First-principles data

Within DFT (r2SCAN), Sr₅LaIn₆ intermetallic (Cmmm, #65) is found to have an ε_2^inter(3 eV) of 6.1 and an ε_2^inter(5 eV) of 4.0.
Within DFT (r2SCAN), La₂Pd₄Al₃Sn intermetallic (P-4m2, #115) is found to have an ε_2^inter(3 eV) of 5.3 and an ε_2^inter(5 eV) of 6.5.
La₂PdZn₄Ga₃ intermetallic (P-4m2, #115) was studied in DFT (r2SCAN), where its ε_2^inter(0.5 eV) equals 75, its ε_2^inter(0.75 eV) equals 45, its ε_2^inter(1 eV) equals 31, its ε_2^inter(1.25 eV) equals 29, its ε_2^inter(1.5 eV) equals 26 and its ε_2^inter(2 eV) equals 21.
Within DFT (r2SCAN), Zn₄Ba₂GeSi₃ (P-4m2, #115) is found to have an ε_2^inter(0.5 eV) of 52, an ε_2^inter(0.75 eV) of 24, an ε_2^inter(1 eV) of 13, an ε_2^inter(1.25 eV) of 7.9, an ε_2^inter(1.5 eV) of 8.1 and an ε_2^inter(2 eV) of 18.
La3Ga2Al4 (C2/m) was studied in DFT (r2SCAN), where its ε_2^inter(0.5 eV) equals 13, its ε_2^inter(0.75 eV) equals 12, its ε_2^inter(1 eV) equals 15, its ε_2^inter(1.25 eV) equals 21, its ε_2^inter(1.5 eV) equals 20 and its ε_2^inter(2 eV) equals 16.
bismuth sulfide (Bi₈S₃) (R-3m, #166) was studied in r2SCAN+rVV10, where its ε_2^inter(0.5 eV) equals 40, its ε_2^inter(0.75 eV) equals 28, its ε_2^inter(1 eV) equals 22, its ε_2^inter(1.25 eV) equals 20, its ε_2^inter(1.5 eV) equals 18 and its ε_2^inter(2 eV) equals 24.
Within r2SCAN+rVV10, barium strontium bismuth nitride (BaSr₂BiN) (P4/mmm, #123) is found to have an ε_2^inter(3 eV) of 8.4 and an ε_2^inter(5 eV) of 5.0.
Sr₂Mg₅Al₅ intermetallic (Pmmm, #47) was studied in DFT (r2SCAN), where its ε_2^inter(0.5 eV) equals 64, its ε_2^inter(0.75 eV) equals 48, its ε_2^inter(1 eV) equals 34, its ε_2^inter(1.25 eV) equals 27, its ε_2^inter(1.5 eV) equals 27 and its ε_2^inter(2 eV) equals 24.
Ca₂Pt₃Ga₅ intermetallic (Ibam, #72) was studied in DFT (r2SCAN), where its ε_2^inter(3 eV) equals 11 and its ε_2^inter(5 eV) equals 8.5.
Within DFT (r2SCAN), Dy₅Ge₃B (P6₃/mcm, #193) is found to have an ε_2^inter(0.5 eV) of 35, an ε_2^inter(0.75 eV) of 25, an ε_2^inter(1 eV) of 24, an ε_2^inter(1.25 eV) of 24, an ε_2^inter(1.5 eV) of 19 and an ε_2^inter(2 eV) of 15.
hafnium titanium indium carbide (HfTi₂InC) (P4/mmm, #123) was studied in DFT (r2SCAN), where its ε_2^inter(0.5 eV) equals 25, its ε_2^inter(0.75 eV) equals 24, its ε_2^inter(1 eV) equals 20, its ε_2^inter(1.25 eV) equals 16, its ε_2^inter(1.5 eV) equals 12 and its ε_2^inter(2 eV) equals 16.
Pd₆PtZn intermetallic (Fm-3m, #225) was studied in DFT (r2SCAN), where its ε_2^inter(0.5 eV) equals 103, its ε_2^inter(0.75 eV) equals 56, its ε_2^inter(1 eV) equals 37, its ε_2^inter(1.25 eV) equals 28, its ε_2^inter(1.5 eV) equals 22 and its ε_2^inter(2 eV) equals 13.
La₃YIn₂ intermetallic (Pmc2₁, #26) was studied in DFT (r2SCAN), where its ε_2^inter(3 eV) equals 11 and its ε_2^inter(5 eV) equals 5.7.
KTl₃C₄O₁₂ (R32, #155) was studied in DFT (r2SCAN), where its ε_2^inter(0.5 eV) equals 3.1, its ε_2^inter(0.75 eV) equals 3.6, its ε_2^inter(1 eV) equals 4.4, its ε_2^inter(1.25 eV) equals 0.77, its ε_2^inter(1.5 eV) equals 0.07 and its ε_2^inter(2 eV) equals 1.6.
PtTeS (P3m1, #156) was studied in r2SCAN+rVV10, where its ε_2^inter(0.5 eV) equals 5.0, its ε_2^inter(0.75 eV) equals 15, its ε_2^inter(1 eV) equals 30, its ε_2^inter(1.25 eV) equals 51, its ε_2^inter(1.5 eV) equals 32 and its ε_2^inter(2 eV) equals 25.
ScNi₅ intermetallic (Cmmm, #65) was studied in DFT (r2SCAN), where its ε_2^inter(0.5 eV) equals 76, its ε_2^inter(0.75 eV) equals 49, its ε_2^inter(1 eV) equals 44, its ε_2^inter(1.25 eV) equals 39, its ε_2^inter(1.5 eV) equals 31 and its ε_2^inter(2 eV) equals 24.